Calculated properties

Formula & Case & Theory & Remark & Result \\
\hline
isolated neutral Ti–I diatomic system & lowest state identified, spin-unrestricted SCF & scalar-relativistic CCSD(T) & unlike r2SCAN's & N↑ − N↓ at 1 Å separation 1; N↑ − N↓ at 1.3 Å separation 3; N↑ − N↓ at 1.5 Å separation 1; N↑ − N↓ at 2.2 Å separation 1 \\
isolated neutral H–Bi diatomic system & lowest state identified, spin-unrestricted SCF & scalar-relativistic r²SCAN & - & N↑ − N↓ at 0.07 Å separation 2; N↑ − N↓ at 0.1 Å separation 2; N↑ − N↓ at 0.125 Å separation 2; N↑ − N↓ at 0.15 Å separation 2; N↑ − N↓ at 0.2 Å separation 2; N↑ − N↓ at 0.25 Å separation 2 \\
isolated neutral H–K diatomic system & lowest state identified, spin-unrestricted SCF & scalar-relativistic r²SCAN & - & N↑ − N↓ at 1.4 Å separation 0.00; N↑ − N↓ at 1.5 Å separation 0.00; N↑ − N↓ at 1.6 Å separation 0.00; N↑ − N↓ at 1.8 Å separation 0.00 \\
isolated neutral Be–Os diatomic system & lowest state identified, spin-unrestricted SCF & scalar-relativistic CCSD(T) & unlike r2SCAN's & N↑ − N↓ at 1 Å separation 0.00 \\